Simulation summary

[PBEsol] Sc4Rh8Zn2CdGa [I4/mmm, no. 139] (remark: doubtful): energy of mixing from Sc2Rh4ZnGa and Sc2Rh4ZnCd in the P4/mmm structure = -4.348 meV/atom